BeMg2S3 (Cc, no. 9) / DFT-HSE06 / calculated band gap 4.41 eV
NaIrTe2 (P-3m1) / DFT-HSE06 / calculated direct band gap 1.496 eV / hole conductivity effective mass (directional harmonic mean) 0.549 m_e
NiTi2Si (P4/mmm, no. 123) / DFT-HSE06 / minimum optical phonon frequency ω_min at the Γ point (imaginary modes negative) 153.6 cm^-1
HgAgLiSiSe3Te (P1, no. 1) / WC (remark: doubtful: it includes the strain energy of another functional's geometry) / excess enthalpy over a mechanical mixture of Cm Ag2HgSiSe3Te and Cm Li2HgSiSe3Te -2.936 meV per atom
Zn2Rh3Sb (P-3m1, no. 164) / DFT-r2SCAN / ρλ product along [001] 14.62 10⁻¹⁶ Ω m²
RhW4 (R-3m, no. 166), on the lattice of Nb4Rh / HSE12s / calculated band gap 0.00 eV
CuPtLa2 (Amm2, no. 38), -2.4% biaxial strain in the (100) plane / DFT-HSE06 (remark: without LO-TO splitting) / highest phonon wavenumber at q = 0 (without LO–TO splitting) 145 cm^-1
Au2YSi2 (I4/mmm, no. 139), +6.75% shear strain between [110] and [001] / DFT-r2SCAN / minimum optical phonon frequency ω_min at the Γ point (imaginary modes negative) 45.91 cm^-1
BeCdZn2S4 (R3m), -1.5% biaxial strain in the (0001) plane / DFT-r2SCAN (remark: without LO-TO splitting) / highest phonon wavenumber at q = 0 (without LO–TO splitting) 605 cm^-1
Cs3H2F (P-3m1) / vdW-DF-cx / calculated direct band gap 3.002 eV
K2NiF4-type SnBa2O4, +0.8% biaxial strain in the (001) plane / DFT-PBEsol / static ε_r 21.2
NbOCl2Br (C2/m), at 4 GPa / r2SCAN+D3(BJ) / calculated band gap 2.35 eV
Al2RhNi (Fm-3m, no. 225) / DFT-HSE06 / ΔE_f -0.97 eV/atom
Cd2SnK2Te4 (C2/m, no. 12) / DFT-HSE06 / θ_D from elastic constants 145.8 K
ordered MgSn0.5Si0.5As2 (I-4, no. 82) / PET-OMAD-S (machine-learned potential) / B_0 54 GPa
AlMg2NaS4 (I-42m, no. 121) / DSH / calculated band gap 5.51 eV
LaZnGa2 (R-3m) / DFT-r2SCAN / minimum optical phonon frequency ω_min at the Γ point (imaginary modes negative) 79.35 cm^-1 / ab-plane electron-phonon resistivity at room temperature 25.30 μΩ·cm / phonon contribution to the c-axis resistivity at room temperature 33.32 μΩ·cm / electron-phonon interaction constant lambda 0.403 / electron mean free path λ (300 K) 7.855 nm
NbLiS3 (R3c, no. 161) / BLYP (remark: doubtful) / average high-frequency dielectric constant 13.41 / n_∞ (orientational average) 3.663
Mo2N (Pmmn, no. 59) / MS-B86bl / ΔE_f -0.18 eV/atom; vs lab value: Mo2N (phase not stated): formation enthalpy = -19.5 kcal/mol (298 K)
NbLi3O4 (I4/mmm, no. 139), +0.75% biaxial strain in the (110) plane / vdW-DF2 / E_strain 0.701 meV per atom / average in-plane stress (σ_xx + σ_yy)/2 (tensile > 0) 1.510 GPa
GaPtLi (P6_3/mmc, no. 194), on the lattice of ZrPtGa / r2SCAN+rVV10 / DOS near E_F (about ±0.2 eV) 0.328 states/eV per atom
Ag5Rh (P4/mmm, no. 123) / DFT (LDA) / net magnetization 0.05 μB per atom
Ir2Co (P-3m1, no. 164) / PBEsol+DMFT / highest long-lived on-site d-electron moment in the paramagnetic (PM) phase 0.657 Bohr magnetons / largest instantaneous d-electron local moment 1.606 Bohr magnetons / quasiparticle mass enhancement 1/Z 1.602
GePTe3 (R-3, no. 148), -1.5% biaxial strain in the (0001) plane / rVV10 / calculated band gap 0.00 eV